Formula; Space group; Case; Functional; Remark; Result
Si2CN4; Aea2; interstitial Al; G0W0@r²SCAN + r²SCAN relaxation energies; "a lower state may be missing; the host's gap may be too narrow; not converged with the cell's size; not checked against measurements"; "donor level (0/+) above E_v 3.32 eV; acceptor level (−/0) above E_v 3.90 eV"
one N atom replacing one O atom in a-InGaZnO4; -; O site originally coordinated by Ga (1.91 Å) and three In (2.14, 2.26 and 2.33 Å); r²SCAN; "a learned potential made the glass; not checked against measurements, and a related check on crystals missed; one site in one model"; transition level (−/+) above E_v 0.40 eV